1. ordered Sc0.2In0.8N [I4/m, tetragonal]: r2SCAN theoretical density 7.69 g/cm^3, energy relative to competing phases 165 meV per atom, cohesion energy 4.11 eV atom⁻¹